First-principles data

Q: What does HSE03 give for CdZnO2 (No. 156)?
A: The calculated smallest direct gap is 1.205 eV.

Task: estimate the DFT-PBE result for a (100) slab of tetragonal diplatinum silicide (7.9 Å film).
Answer: density of states within about 0.2 eV of the Fermi level 0.563 states/eV per atom

Q: What does revTPSS give for Hf2Ni8As3P (No. 38) (remark: doubtful: it includes the strain energy of another functional's geometry)?
A: The formation energy is -0.63 eV/atom.

Task: estimate the revPBE+D3(BJ) result for a (11-20) slab of InGaNAs (No. 156) (3.7 Å film) (remark: doubtful: it includes the strain energy of another functional's geometry).
Answer: surface energy 0.23 J/m2

Task: estimate the DFT-PBE result for a Bi_Mg center in MgCdTe2 (No. 115) (1 in 8).
Answer: calculated widest gap near the Fermi level 1.409 eV and calculated gap between filled and empty levels 0.000 eV

Task: estimate the DFT-PBEsol result for a V_Hf (q = 0) center (site 2 of 2) in Ni3Ti-type HfPd3 (32-atom cell).
Answer: density of states within about 0.4 eV of the Fermi level 0.365 states/eV per atom

Task: estimate the DFT-PBE result for a (010) slab of In2GaAlN4 (No. 8) (5.0 Å film).
Answer: mean distance to the nearest neighbour 1.938 Å, distance between the film's outermost nuclei 3.700 Å and shortest distance between two atoms 1.823 Å

Q: What does PBE0@PBE give for a (110) thin film of indium monoantimonide (InSb) (about 9 Å thick)?
A: The electron affinity is 3.25 eV.

Task: estimate the rVV10 result for a sheet of B2CTe (R3m) (2 layers).
Answer: mean distance to the nearest neighbour 1.801 Å, height between the outermost atoms 9.291 Å and mean spacing of the layers 6.202 Å

Task: estimate the r2SCAN+D3(BJ) result for a sheet of Bi2Te3-type In2Te3 (R-3m) (1 layer).
Answer: density of states within about 0.2 eV of the Fermi level 0.321 states/eV per atom

Task: estimate the DFT (LDA) result for a sheet of CrSiTeS2 (remark: not the ground state).
Answer: ionization potential 5.70 eV

Q: What does HSE06@PBE give for a Mg_Se (q = 0) center in kieserite-type MgH2SeO5 (No. 15) (36-atom cell)?
A: The calculated gap between filled and empty levels is 2.976 eV, the net spin moment of the cell is 4 μB and the largest spin moment on one atom is 0.534 μB.